Within r2SCAN+rVV10, RbLuHgS3 (space group Cmcm, #63) is found to have a minimum Hg–S interatomic distance of 2.44 Å, a minimum Lu–S interatomic distance of 2.73 Å and a minimum Rb–S interatomic distance of 3.31 Å.

HfCoCu (space group Cmcm, #63) was studied in r²SCAN, where its resistivity × MFP, worst axis equals 14.5 ×10⁻¹⁶ Ω m².

Tl6I3ClF2 (space group C2/m) was studied in r2SCAN+rVV10, where its average partial charge on thallium by Bader partitioning equals 0.68 e, its average partial charge on iodine by Bader partitioning equals -0.56 e, its average partial charge on chlorine by Bader partitioning equals -0.72 e and its average partial charge on fluorine by Bader partitioning equals -0.83 e.

Tl2Ni(SO4)2·6H2O (space group P21/c) was studied in r2SCAN+U, where its E_hull equals 0.0 meV per atom, its theoretical density equals 3.82 g/cm³ and its E_form (SOC) equals -1.271 eV per atom.

Within r²SCAN, CaAgZnSn2 (space group I-4m2) is found to have a Fermi-level DOS including spin-orbit effects of 0.20 per eV per atom.

Within r²SCAN, Hf4C3P (space group R-3m, #166) is found to have a minimum Hf–C interatomic distance of 2.27 Å and a minimum Hf–P interatomic distance of 2.62 Å.

Within r2SCAN+U, CuCo3(PO4)4 (space group Pm, #6) is found to have an energy separation to the next valence band of the same spin of 0.01 eV.

BaGe(IO3)6 (space group R3, #146) was studied in r²SCAN, where its E_hull equals 3 meV per atom, its cohesive energy E_c equals 3.20 eV per atom, its theoretical density equals 5.16 g/cm³ and its E_form (SOC) equals -0.706 eV per atom.